formula; symmetry; system; method; remark; result
KSrRhH6; F-43m; neutral H interstitial, 36-atom cell; MS2; -; "net spin moment of the cell 1 μB; largest spin moment on one atom 0.371 μB"
δ-GaSe; -; Pb_Ga (site 2 of 4), on 1 of 24 sublattice sites; LDA; doubtful; "net spin moment of the cell 0.000 μB; largest spin moment on one atom 0.000 μB"
double perovskite Sr2AlNbO6; -; Cr_Nb, on 1 of 4 sublattice sites; PBEsol+SOC; -; "net spin moment of the cell 0.999 μB; largest spin moment on one atom 1.022 μB; largest orbital moment on one atom, in size 0.203 μB"
scheelite-type BaWO4; -; Hf_W, on 1 of 4 sublattice sites; BEEF-vdW; -; "net spin moment of the cell 2 μB; largest spin moment on one atom 0.531 μB"
monoclinic Na2Li2RuO4; C2/m, No. 12; Ni_Li, on 1 of 6 sublattice sites; r2SCAN; not the ground state; "net spin moment of the cell 7 μB; largest spin moment on one atom 1.342 μB"
monoclinic Sr2RuTlO6; C2/m, No. 12; La_Sr, on 1 of 6 sublattice sites; r2SCAN; not the ground state; "net spin moment of the cell 8 μB; largest spin moment on one atom 1.638 μB"
SbSeCl; R-3m; Sn substituting for Sb, 1 in 8; r2SCAN+rVV10; doubtful: the moment doesn't fit the electron count, so bands are partly filled on this k-mesh; "net spin moment of the cell 0.778 μB; largest spin moment on one atom 0.181 μB"
orthorhombic MgInBr3; Pnma, No. 62; Te_Br (1-fold site), x_Te = 8.33%; LDA; doubtful; "net spin moment of the cell 0.400 μB; largest spin moment on one atom 0.128 μB"
Ba4GeBr4; C2/m; neutral Ba vacancy (next to 5 Br and 1 Ge), 27-atom cell; PBEsol; doubtful: the moment doesn't fit the electron count, so bands are partly filled on this k-mesh; "net spin moment of the cell 1 μB; largest spin moment on one atom 0.473 μB"
cotunnite HfO2; Pnma; Gd substituting for Hf, 25% Gd; LDA; -; "net spin moment of the cell 6 μB; largest spin moment on one atom 6.968 μB"
Pb3SnSe4; Cmmm; Bi substituting for Pb (site 2 of 2), 16.7% Bi; LDA (VWN); doubtful; "net spin moment of the cell 0.000 μB; largest spin moment on one atom 0.000 μB"
tetragonal K2Ca2PAs; P4mm, No. 99; Ge_As, on 1 of 4 sublattice sites; r2SCAN; -; "net spin moment of the cell 1 μB; largest spin moment on one atom 0.432 μB"